- Si2C (space group I-4m2), (100) surface, 9.7 Å film: WC (remark: doubtful: it includes the strain energy of another functional's geometry) surface energy 1.43 J/m²
- Hf2ZrVN4 (space group R3m, no. 160), (11-20) face, 7.9 Å slab: hybrid DFT (HSE06) (remark: doubtful: it includes the strain energy of another functional's geometry) surface energy 2.53 J/m²
- Fr4RbBr5 (space group Immm, no. 71), (001) face, 12.8 Å slab: DFT (r2SCAN) surface energy 0.19 J/m²
- Ti5MnRh4 (space group P4/mmm, no. 123), (101) face, 8.7 Å slab: DFT-PBEsol surface energy 2.71 J/m²